According to DFT-r2SCAN, V₂RuN (R3m, no. 160) has a compression modulus of 288 GPa.